DFT results

Calculations on Co7Ge2Si2 (space group P3m1) with DFT-r2SCAN yield a density of states within about 0.4 eV of the Fermi energy of 0.843 states/eV per atom, a spin polarization P close to the Fermi level of -45.67 % and a maximum local spin moment of 1.593 μB.

With EAM (force field), we obtain for rhombohedral Co2Cu5Al (space group R-3m) a C44 of 25.63 GPa and a Poisson's ratio (Voigt–Reuss–Hill average) of 0.338.